{"compound": "BiSbSc2Te6", "space_group": "Cm", "method": "DFT (LDA)", "remark": "doubtful: it includes the strain energy of another functional's geometry", "formation energy from the elements [eV per atom]": -0.68}
{"compound": "gallium antimonate", "space_group": "C2/m", "method": "DFT-HSE06", "formation energy from the elements [eV per atom]": -1.57}
{"compound": "Rb2OsO4", "space_group": "I-42m", "method": "MS2", "remark": "doubtful: it includes the strain energy of another functional's geometry", "formation energy from the elements [eV per atom]": -1.34}
{"compound": "Ba5Sr2", "space_group": "R-3m", "method": "DFT-r2SCAN", "formation energy from the elements [eV per atom]": 0.00}
{"compound": "N2TaW", "space_group": "Cmc2_1", "method": "DFT (LDA)", "remark": "doubtful: it includes the strain energy of another functional's geometry", "formation energy from the elements [eV per atom]": -1.27}
{"compound": "C5Si3TaTi", "space_group": "Cm", "method": "DFT-PBEsol", "formation energy from the elements [eV per atom]": -0.03}
{"compound": "GePt4Si3Zr4", "space_group": "Pm", "method": "DFT-PBEsol", "formation energy from the elements [eV per atom]": -1.20}
{"compound": "AlFe9Ga2", "space_group": "P-3m1", "method": "WC", "remark": "doubtful: it includes the strain energy of another functional's geometry", "formation energy from the elements [eV per atom]": -0.15}
{"compound": "S2SbSc4Te2", "space_group": "C2/m", "method": "DFT-PBEsol", "formation energy from the elements [eV per atom]": -1.48}
{"compound": "AlY4Zn5", "space_group": "Amm2", "method": "PET-MAD-S 1.6 (machine-learned potential)", "formation energy from the elements [eV per atom]": -0.45}
{"compound": "Ga3InSe2Te2", "space_group": "Cm", "method": "SevenNet-l3i5+D3(BJ) (machine-learned potential)", "formation energy from the elements [eV per atom]": -0.38}
{"compound": "Mg5HfAu6", "space_group": "C2/m", "method": "MACE-MPA-0 (machine-learned potential)", "formation energy from the elements [eV per atom]": -0.58}
{"compound": "AgS4YZr", "space_group": "Imma", "method": "MS0", "remark": "doubtful: it includes the strain energy of another functional's geometry", "formation energy from the elements [eV per atom]": -1.59}
{"compound": "HgS4SnZn2", "space_group": "P-42m", "method": "r2SCAN+rVV10", "remark": "doubtful: it includes the strain energy of another functional's geometry", "formation energy from the elements [eV per atom]": -0.53}
{"compound": "AsAuC2Ti4", "space_group": "P-6m2", "method": "PET-OMat-S (machine-learned potential)", "formation energy from the elements [eV per atom]": -0.81}
{"compound": "CInNbTa", "space_group": "P-6m2", "method": "PET-OMat-S (machine-learned potential)", "formation energy from the elements [eV per atom]": -0.44}
{"compound": "Co2NiSi3", "space_group": "P-3m1", "method": "DFT (LDA)", "remark": "doubtful: it includes the strain energy of another functional's geometry", "formation energy from the elements [eV per atom]": -0.52}
{"compound": "Co3MoRu6", "space_group": "P3m1", "method": "PET-OMat-S (machine-learned potential)", "formation energy from the elements [eV per atom]": 0.10}
{"compound": "CoP2Ru", "space_group": "P2_1/m", "method": "DFT-HSE06", "remark": "doubtful: it includes the strain energy of another functional's geometry", "formation energy from the elements [eV per atom]": -0.58}
{"compound": "AgAu2Zn4", "space_group": "R-3m", "method": "DFT-r2SCAN", "formation energy from the elements [eV per atom]": -0.17}
{"compound": "As4HfTi4Zr3", "space_group": "Amm2", "method": "DFT-r2SCAN", "formation energy from the elements [eV per atom]": -1.08}
{"compound": "Br2CsF12Rb", "space_group": "R-3m", "method": "DFT-PBEsol", "formation energy from the elements [eV per atom]": -1.58}
{"compound": "Ba2Li3N4Ta", "space_group": "C2/c", "method": "PET-OMAD-S (machine-learned potential)", "formation energy from the elements [eV per atom]": -0.94}
{"compound": "Cs6KNaS4", "space_group": "I-42m", "method": "BEEF-vdW", "formation energy from the elements [eV per atom]": -1.04}